Calculated properties

Formula  Symmetry  Case  Method  Remark  Result
ordered In0.5Ga0.25Al0.25N  Pm  (010) in-plane biaxial strain of +3%, no out-of-plane cell relaxation  DFT-PBE  -  strain-induced change in total energy 25.66 meV atom⁻¹; mean in-plane stress (negative in compression) 9.583 GPa
TiWAl4 intermetallic  Amm2  under uniaxial strain of -1% in the [001] direction  EAM (force field)  -  strain-induced change in total energy 0.179 meV atom⁻¹; uniaxial stress σ (positive in tension) -0.310 GPa
MoSeS  C2/m  -1% biaxial strain in the (100) plane  GFN1-xTB (tight binding)  doubtful: it relaxed to a cell whose proportions differ from the given one's by over 8%  strain-induced change in total energy 2.022 meV atom⁻¹; mean in-plane stress (negative in compression) -1.741 GPa
lead tin selenide PbSn4Se5  I4/mmm  (001) in-plane biaxial strain of +1.6%, no out-of-plane cell relaxation  optB88-vdW  -  strain-induced change in total energy 5.789 meV atom⁻¹; mean in-plane stress (negative in compression) 1.922 GPa
Sn6SiO8  P63mc  uniaxial [0001] strain of +1%, laterally clamped  DFT-PBE  -  strain-induced change in total energy 0.193 meV atom⁻¹; uniaxial stress σ (positive in tension) 0.648 GPa
AgGaOS  Pmm2  -3.6% biaxial strain in the (010) plane  PET-MAD-S 1.6 (machine-learned potential)  -  strain-induced change in total energy 24.05 meV atom⁻¹; mean in-plane stress (negative in compression) -6.375 GPa
Ge2WCrTe6  -  two-dimensional structure, in-plane strain: +2.4%, biaxial  PET-OMat-S (machine-learned potential)  -  strain-induced change in total energy 9.023 meV atom⁻¹; mean in-plane stress (σ_xx + σ_yy)/2 (negative in compression) 1.379 N/m
GeSe  -  two-dimensional structure, uniaxially strained by +3% along a shortest lattice vector  PET-OMat-S (machine-learned potential)  -  strain-induced change in total energy 2.712 meV atom⁻¹; in-plane uniaxial stress (+ tensile, − compressive) 0.661 N/m
ordered Ge2.5Si0.5N4  F-43m  under uniaxial strain of +1.5% in the [111] direction  DFT-PBEsol  -  strain-induced change in total energy 3.526 meV atom⁻¹; uniaxial stress σ (positive in tension) 7.866 GPa
cesium lanthanum sulfide CsLaS2  R-3m  strained +3% in shear between [0001] and [1-100]  PET-MAD-S 1.6 (machine-learned potential)  -  strain-induced change in total energy 2.151 meV atom⁻¹; shear stress τ 0.717 GPa
Hf2Ti3N5  R-3m  +1.6% uniaxial strain along [0001]  PET-OMat-S (machine-learned potential)  -  strain-induced change in total energy 2.734 meV atom⁻¹; uniaxial stress σ (positive in tension) 5.222 GPa
Si3Ge2Sn  Imm2  +2.4% biaxial strain in the (001) plane  PET-OMAD-S (machine-learned potential)  -  strain-induced change in total energy 7.900 meV atom⁻¹; mean in-plane stress (negative in compression) 2.263 GPa
GeBi2Se2Te2  -  sheet, +2% uniaxial strain in its plane, at right angles to a shortest lattice vector, other dimensions held  PET-OMAD-S (machine-learned potential)  -  strain-induced change in total energy 1.589 meV atom⁻¹; in-plane uniaxial stress (+ tensile, − compressive) 1.162 N/m
ordered Cd0.5Zn0.5S0.75Se0.25  P3m1  ε_biax = -3% in the (0001) plane  PET-OMAD-S (machine-learned potential)  -  strain-induced change in total energy 14.61 meV atom⁻¹; mean in-plane stress (negative in compression) -3.521 GPa
Bi4AsO4Br  C2/m  ε_biax = -2% in the (001) plane  SevenNet-l3i5 (machine-learned potential)  -  strain-induced change in total energy 4.579 meV atom⁻¹; mean in-plane stress (negative in compression) -1.846 GPa
BaSrBi intermetallic  Imm2  ε_biax = -1.2% in the (100) plane  PET-OMat-S (machine-learned potential)  -  strain-induced change in total energy 2.162 meV atom⁻¹; mean in-plane stress (negative in compression) -0.688 GPa
Ag7In3 intermetallic  P3m1  under uniaxial strain of +0.8% in the [0001] direction  DFT-PBE  doubtful: the k-mesh, or the interpolation on it, may be too coarse  strain-induced change in total energy 0.277 meV atom⁻¹; uniaxial stress σ (positive in tension) 0.468 GPa
ordered BiTe0.5Se0.5  P3m1  ε_biax = +0.75% in the (0001) plane  MACE-MPA-0+D3(BJ) (machine-learned potential)  -  strain-induced change in total energy 0.638 meV atom⁻¹; mean in-plane stress (negative in compression) 0.428 GPa
ordered ZnSn0.5Si0.5O3  R3  (0001) in-plane biaxial strain of +2.4%, no out-of-plane cell relaxation  rigid-ion Morse (force field)  -  strain-induced change in total energy 15.57 meV atom⁻¹; mean in-plane stress (negative in compression) 9.519 GPa
ordered CdS0.25Se0.25Te0.5  P3m1  ε_biax = +0.75% in the (0001) plane  DFT (r2SCAN)  -  strain-induced change in total energy 0.616 meV atom⁻¹; mean in-plane stress (negative in compression) 0.561 GPa
LiBaP  P-62m  +0.8% biaxial strain in the (0001) plane  MACE-MPA-0 (machine-learned potential)  -  strain-induced change in total energy 0.632 meV atom⁻¹; mean in-plane stress (negative in compression) 0.486 GPa
Ba2Cu3O4Cl2  I4/mmm  +1.5% shear strain between [001] and [100]  PET-OMAD-S (machine-learned potential)  -  strain-induced change in total energy 0.173 meV atom⁻¹; shear stress τ 0.205 GPa
ordered Sr0.5Ca0.5CuO2  P4/mmm  ε_biax = +0.5% in the (001) plane  MACE-MPA-0 (machine-learned potential)  -  strain-induced change in total energy 0.706 meV atom⁻¹; mean in-plane stress (negative in compression) 1.747 GPa
Ta2MoCo9 intermetallic  R3m  ε_biax = +1.6% in the (0001) plane  EAM (force field)  -  strain-induced change in total energy 6.687 meV atom⁻¹; mean in-plane stress (negative in compression) 5.280 GPa
brookite TiO2  -  ε_biax = +0.5% in the (001) plane  Buckingham (force field)  -  strain-induced change in total energy 0.486 meV atom⁻¹; mean in-plane stress (negative in compression) 1.461 GPa
NaTlSb2Se4  C2/m  under uniaxial strain of +2% in the [001] direction  DFT-PBEsol  -  strain-induced change in total energy 1.491 meV atom⁻¹; uniaxial stress σ (positive in tension) 0.925 GPa
indium copper oxide In3Cu5O4  Cm  ε_biax = -2% in the (010) plane  SevenNet-0 (machine-learned potential)  -  strain-induced change in total energy 1.705 meV atom⁻¹; mean in-plane stress (negative in compression) -0.762 GPa
antifluorite Li2Te  Fm-3m  -4.5% uniaxial strain along [001], other dimensions held  revPBE+D3  -  strain-induced change in total energy 6.863 meV atom⁻¹; uniaxial stress σ (positive in tension) -2.225 GPa
NiFe  R-3m  +1% biaxial strain in the (0001) plane  DFT-PBEsol  doubtful  strain-induced change in total energy 2.569 meV atom⁻¹
Ba2SrTi3O9  Amm2  +2.4% biaxial strain in the (001) plane, other dimensions held  DFT-PBEsol  -  strain-induced change in total energy 15.85 meV atom⁻¹; mean in-plane stress (negative in compression) 8.105 GPa
ordered InGa0.5Al0.5O3  Cm  under uniaxial strain of -3% in the [010] direction  MACE-MPA-0+D3(BJ) (machine-learned potential)  -  strain-induced change in total energy 7.468 meV atom⁻¹; uniaxial stress σ (positive in tension) -6.957 GPa
ordered Hg0.5Zn0.5Te  R3m  ε_biax = +2% in the (0001) plane  PET-OMAD-S (machine-learned potential)  -  strain-induced change in total energy 5.764 meV atom⁻¹; mean in-plane stress (negative in compression) 1.472 GPa